transition-state theory on rev-vdW-DF2//r2SCAN+rVV10 gives trimethylgallium adsorbed on amorphous SiO2 with 4.1 OH per nm² (1.45 nm² cell) (remark: not checked against measurements; one patch of a glass that a learned potential made; the slab has a lower form) a log10 of the molecular desorption rate constant in s⁻¹ at 150 °C of 12.5.